Calculated properties

formula, symmetry, system, functional, remark, result
ZnTiZr4, "Cmmm, orthorhombic", -, HSE06, -, average DOS within approximately ±0.2 eV of the Fermi level 0.843 states/eV per atom
AlCo2Zr2, "C2/m, monoclinic", -, PBEsol+DMFT, -, largest long-lived d-shell local moment in the paramagnetic state 0.129 μ_B; maximum equal-time d-shell moment 1.429 μ_B; quasiparticle mass enhancement 1.156
Fr3As, "P63/mmc, hexagonal", "point defect V_{As}^{0}, 24-atom cell", PBEsol, -, average DOS within approximately ±0.4 eV of the Fermi level 0.420 states/eV per atom
Al2RhTa, "P4/mmm, tetragonal", "point defect W_{Ta}, 1 in 8", vdW-DF2, -, average DOS within approximately ±0.4 eV of the Fermi level 0.371 states/eV per atom
MoNbN (1 1 0) surface, "P4/nmm, tetragonal", 8.7 Å film, r2SCAN+SOC, doubtful: it includes the strain energy of another functional's geometry, γ_surf 2.40 J m-2
scheelite-type yttrium orthovanadate, -, "point defect H_{O}, 6.25% H", GW (G0W0 from r2SCAN), -, computed highest occupied to lowest unoccupied eigenvalue gap 2.268 eV
D022 niobium trialuminide, "I4/mmm, tetragonal", "point defect La_{Nb}, 1 in 9", HSE06, -, substitution energy E_sub 3.00 eV
NiSeS, "R-3m, rhombohedral", "two-dimensional (2D) nanosheet, 1 layer", r2SCAN+D3(BJ), -, ⟨d_NN⟩ 2.316 Å; vertical distance between the top and bottom atoms 7.124 Å; unit-cell edge length a 3.451 Å
AlIn2P3, "C2221, orthorhombic", "point defect Hg_{In} (site 1 of 2), 1 in 8", HSE06, -, computed largest eigenvalue gap in the neighborhood of the Fermi level 1.930 eV; computed highest occupied to lowest unoccupied eigenvalue gap 0.000 eV
ZrTl4Te4 (1 1 0) surface, "C2/m, monoclinic", 16.2 Å film, LDA, doubtful: it includes the strain energy of another functional's geometry, γ_surf 0.38 J m-2
Al2Ga3N2As3, "Cm, monoclinic", -, r2SCAN, -, unit-cell edge length a 19.07 Å; b 3.651 Å; lattice constant c 5.128 Å
CdAs2 (cadmium diarsenide), "I4122, tetragonal", "point defect Cu_{Cd}, 1 in 8", revTPSS, doubtful: it includes the strain energy of another functional's geometry, substitution energy E_sub 1.10 eV
AlAgY (11-20) surface, "P-6m2, hexagonal", 9.1 Å film, PBEsol, "doubtful: the cells may differ in a second way, such as a distortion that only some of them made, so their differences needn't come from the stated change", electron work function 3.93 eV
Pd6Sb2P, P-62m, "(10-10) surface, 12.0 Å film", PET-MAD-S 1.6 (machine-learned potential), -, γ_surf 0.89 J m-2
Sn2Ag2SiGeSe8, "C2, monoclinic", -, MACE-MPA-0 (machine-learned potential), -, Debye temperature from elastic wave velocities 98.70 K
tetragonal yttrium disilicide, -, "point defect Ag_{Y}, 1 in 18", PBEsol, -, substitution energy E_sub 3.93 eV